Calculated properties

When CoGe₂NiTi₂ in Pmc2₁, no. 26 (fixed Ti₂CoIrGe₂ cell) is calculated with mBEEF, the average DOS within approximately ±0.4 eV of the Fermi level is 0.719 states/eV per atom. When In3TiSn2O6 in C2/c is calculated with HSE06 (remark: doubtful: it includes the strain energy of another functional's geometry), the relative energy vs. the C2/m ordering with 67% heteroatomic pairs is -12.16 meV atom⁻¹. When Cd6Ni in R-3 is calculated with SevenNet-l3i5 (machine-learned potential), the Hill shear modulus is 5.15 GPa, the Young's modulus (Voigt–Reuss–Hill average) is 15.00 GPa, the elastic constant C11 is 66.40 GPa, the elastic constant C12 is 57.07 GPa, the elastic constant C13 is 51.75 GPa and the elastic constant C33 is 61.35 GPa. When Cl₆InK₄Tl in C2/m, no. 12 (+0.5% equibiaxial strain in (010)) is calculated with CAM-B3LYP, the calculated direct gap E_g,dir is 7.115 eV.